With r2SCAN, we obtain for a 2D sheet of InS (-0.5% equibiaxial in-plane strain) a mean distance to the nearest neighbour of 2.524 Å, a height between the outermost atoms of 3.122 Å, a shortest distance from S to its first shell of neighbours of 2.524 Å and a longest distance from S to its first shell of neighbours of 2.585 Å.